First-principles data

1. MgVF<sub>6</sub> (space group C2/m), +2% biaxial strain in the (100) plane: DFT-HSE06 net moment 0.12 μB/atom
2. SrFeBi<sub>2</sub>O<sub>6</sub> (space group R3), +3% uniaxial strain along [0001], other dimensions held: DFT-PBEsol net moment 0.40 μB/atom
3. BaCo<sub>2</sub>F<sub>6</sub> (space group P-31m): TASK net moment 0.67 μB/atom
4. MnPt<sub>2</sub>Ni<sub>3</sub> (space group Pmmm), at 4 GPa: DFT-r2SCAN net moment 1.09 μB/atom
5. γ-manganese sulfide (space group P6<sub>3</sub>mc), spins up-down-up-down: HSE12s net moment 0.00 μB/atom
6. Ir<sub>12</sub>Co<sub>2</sub>Ni (space group I4/m), -0.8% biaxial strain in the (001) plane: rMS-RPBEl net moment 0.31 μB/atom
7. Rb2AgHoF6 (space group I4/m), on the lattice of Rb2NaHoF6: DFT-PBEsol net moment 0.40 μB/atom
8. TaV<sub>3</sub>Au<sub>8</sub> (space group Immm): DFT-HSE06 net moment 0.53 μB/atom
9. SrMnSb<sub>2</sub> (space group P4/nmm), +1.5% biaxial strain in the (001) plane, other dimensions held: DFT-PBEsol net moment 0.00 μB/atom
10. NiO (nickel oxide) (space group P3m1): DFT-PBEsol net moment 0.85 μB/atom
11. MoCo<sub>3</sub>Pt<sub>2</sub>Ni<sub>2</sub> (space group P-4m2), at 4 GPa: TM net moment 0.63 μB/atom
12. Hf<sub>4</sub>Mn (space group Ibam), -1% biaxial strain in the (001) plane: BEEF-vdW net moment 0.09 μB/atom
13. MoGeO<sub>4</sub> (space group I4<sub>1</sub>md): DFT-HSE06 net moment 0.33 μB/atom
14. PtCo<sub>3</sub> (space group Pm-3m), -2.4% biaxial strain in the (110) plane: DFT-r2SCAN net moment 1.53 μB/atom
15. Mg2Mn2S3Se (space group R3m), on the lattice of Mg2Cd2S3Se: rSCAN net moment 1.25 μB/atom
16. Co<sub>4</sub>Al<sub>3</sub>Si (space group P4/mmm), at 2.5 GPa: DFT-PBEsol net moment 0.13 μB/atom
17. monoclinic PtVSe2Te2 (space group Cm), spiral magnetic structure, 120° turn angle: rVV10 net moment 0.00 μB/atom
18. MoAg<sub>7</sub> (space group I4/mmm): DFT-PBEsol (remark: not the ground state) net moment 0.00 μB/atom
19. Co<sub>3</sub>Al<sub>4</sub> (space group I4/mmm): DFT-PBEsol net moment 0.35 μB/atom
20. MnAl (manganese aluminum) (space group Pm-3m), -0.75% uniaxial strain along [111]: DFT-HSE06 net moment 1.65 μB/atom
21. CsVSe<sub>2</sub> (space group C2/c), spins ferromagnetic: DFT (LDA) net moment 0.11 μB/atom
22. Mn<sub>6</sub>ZnSnN<sub>2</sub> (space group P4/mmm), +1% uniaxial strain along [100]: DFT-r2SCAN net moment 2.07 μB/atom
23. Zr<sub>3</sub>Co<sub>3</sub>Zn<sub>2</sub>Hg (space group Amm2), -3% biaxial strain in the (001) plane: DFT-HSE06 net moment 0.37 μB/atom
24. Ni8N (space group P42/mnm): DFT-r2SCAN net moment 0.44 μB/atom